Nb2Co4P3 in P-62m was studied in r²SCAN, where its orbital-resolved DOS at E_F for Nb 4d (eV⁻¹ per Nb atom) equals 0.60, its orbital-resolved DOS at E_F for Co 3d (eV⁻¹ per Co atom) equals 0.38 and its orbital-resolved DOS at E_F for P 3p (eV⁻¹ per P atom) equals 0.072.
CuGaCr4Se8 in F-43m, No. 216 was studied in r²SCAN, where its orbital-resolved DOS at E_F for Cu 3d (eV⁻¹ per Cu atom) equals 0.024, its orbital-resolved DOS at E_F for Ga 4s (eV⁻¹ per Ga atom) equals 0.00, its orbital-resolved DOS at E_F for Ga 4p (eV⁻¹ per Ga atom) equals 0.001, its orbital-resolved DOS at E_F for Cr 3d (eV⁻¹ per Cr atom) equals 0.006 and its orbital-resolved DOS at E_F for Se 4p (eV⁻¹ per Se atom) equals 0.014.
Within r²SCAN, Rh6PtAl in C2/m is found to have an orbital-resolved DOS at E_F for Rh 4d (eV⁻¹ per Rh atom) of 1.22, an orbital-resolved DOS at E_F for Pt 5d (eV⁻¹ per Pt atom) of 1.13 and an orbital-resolved DOS at E_F for Al 3p (eV⁻¹ per Al atom) of 0.12.
Within r²SCAN, Ni3AuN in Pmmm, No. 47 is found to have an orbital-resolved DOS at E_F for Ni 3d (eV⁻¹ per Ni atom) of 0.67, an orbital-resolved DOS at E_F for Au 5d (eV⁻¹ per Au atom) of 0.16 and an orbital-resolved DOS at E_F for N 2p (eV⁻¹ per N atom) of 0.34.
Y2ZnSi in P21/m, No. 11 was studied in r²SCAN, where its orbital-resolved DOS at E_F for Y 4d (eV⁻¹ per Y atom) equals 0.96, its orbital-resolved DOS at E_F for Zn 3d (eV⁻¹ per Zn atom) equals 0.013 and its orbital-resolved DOS at E_F for Si 3p (eV⁻¹ per Si atom) equals 0.13.
Y3Cu2Zn in P-3m1, No. 164 was studied in r²SCAN, where its orbital-resolved DOS at E_F for Y 4d (eV⁻¹ per Y atom) equals 0.78, its orbital-resolved DOS at E_F for Cu 3d (eV⁻¹ per Cu atom) equals 0.098 and its orbital-resolved DOS at E_F for Zn 3d (eV⁻¹ per Zn atom) equals 0.011.
Within r²SCAN, Ag6InGa8 in R-3, No. 148 is found to have an orbital-resolved DOS at E_F for Ag 4d (eV⁻¹ per Ag atom) of 0.047, an orbital-resolved DOS at E_F for In 5s (eV⁻¹ per In atom) of 0.082, an orbital-resolved DOS at E_F for In 5p (eV⁻¹ per In atom) of 0.31, an orbital-resolved DOS at E_F for Ga 4s (eV⁻¹ per Ga atom) of 0.085 and an orbital-resolved DOS at E_F for Ga 4p (eV⁻¹ per Ga atom) of 0.28.
Within r²SCAN, Ti4Rh5Ga in P4/mmm, No. 123 is found to have an orbital-resolved DOS at E_F for Ti 3d (eV⁻¹ per Ti atom) of 1.31, an orbital-resolved DOS at E_F for Rh 4d (eV⁻¹ per Rh atom) of 0.66, an orbital-resolved DOS at E_F for Ga 4s (eV⁻¹ per Ga atom) of 0.13 and an orbital-resolved DOS at E_F for Ga 4p (eV⁻¹ per Ga atom) of 0.23.
Within r²SCAN, BaLa2VN4 in Cmcm, No. 63 is found to have an orbital-resolved DOS at E_F for Ba 5d (eV⁻¹ per Ba atom) of 0.46, an orbital-resolved DOS at E_F for La 5d (eV⁻¹ per La atom) of 0.52, an orbital-resolved DOS at E_F for La 4f (eV⁻¹ per La atom) of 0.061, an orbital-resolved DOS at E_F for V 3d (eV⁻¹ per V atom) of 1.07 and an orbital-resolved DOS at E_F for N 2p (eV⁻¹ per N atom) of 0.089.
Ag2Zn3Al in C2/m, No. 12 was studied in r²SCAN, where its orbital-resolved DOS at E_F for Ag 4d (eV⁻¹ per Ag atom) equals 0.041, its orbital-resolved DOS at E_F for Zn 3d (eV⁻¹ per Zn atom) equals 0.006 and its orbital-resolved DOS at E_F for Al 3p (eV⁻¹ per Al atom) equals 0.35.
Within r²SCAN, MnPtZn in P-62m, No. 189 is found to have an orbital-resolved DOS at E_F for Mn 3d (eV⁻¹ per Mn atom) of 0.41, an orbital-resolved DOS at E_F for Pt 5d (eV⁻¹ per Pt atom) of 0.16 and an orbital-resolved DOS at E_F for Zn 3d (eV⁻¹ per Zn atom) of 0.010.
Within r²SCAN, MnAg3Au4 in I4/mmm, No. 139 is found to have an orbital-resolved DOS at E_F for Mn 3d (eV⁻¹ per Mn atom) of 0.26, an orbital-resolved DOS at E_F for Ag 4d (eV⁻¹ per Ag atom) of 0.040 and an orbital-resolved DOS at E_F for Au 5d (eV⁻¹ per Au atom) of 0.080.
ZnInSn2 in P4/mmm, No. 123 was studied in r²SCAN, where its orbital-resolved DOS at E_F for Zn 3d (eV⁻¹ per Zn atom) equals 0.011, its orbital-resolved DOS at E_F for In 5s (eV⁻¹ per In atom) equals 0.13, its orbital-resolved DOS at E_F for In 5p (eV⁻¹ per In atom) equals 0.29, its orbital-resolved DOS at E_F for Sn 5s (eV⁻¹ per Sn atom) equals 0.082 and its orbital-resolved DOS at E_F for Sn 5p (eV⁻¹ per Sn atom) equals 0.49.
Within r²SCAN+rVV10, Ag3Sb4Te8 in C2/m, No. 12 is found to have an orbital-resolved DOS at E_F for Ag 4d (eV⁻¹ per Ag atom) of 0.19, an orbital-resolved DOS at E_F for Sb 5s (eV⁻¹ per Sb atom) of 0.094, an orbital-resolved DOS at E_F for Sb 5p (eV⁻¹ per Sb atom) of 0.23, an orbital-resolved DOS at E_F for Te 5s (eV⁻¹ per Te atom) of 0.015 and an orbital-resolved DOS at E_F for Te 5p (eV⁻¹ per Te atom) of 0.55.
Within r²SCAN, CoIrSn4 in P4/mmm is found to have an orbital-resolved DOS at E_F for Co 3d (eV⁻¹ per Co atom) of 0.77, an orbital-resolved DOS at E_F for Ir 5d (eV⁻¹ per Ir atom) of 0.29, an orbital-resolved DOS at E_F for Sn 5s (eV⁻¹ per Sn atom) of 0.042 and an orbital-resolved DOS at E_F for Sn 5p (eV⁻¹ per Sn atom) of 0.26.
MgMnO4 in C2221, No. 20 was studied in r²SCAN+U, where its orbital-resolved DOS at E_F for Mn 3d (eV⁻¹ per Mn atom) equals 0.34 and its orbital-resolved DOS at E_F for O 2p (eV⁻¹ per O atom) equals 0.14.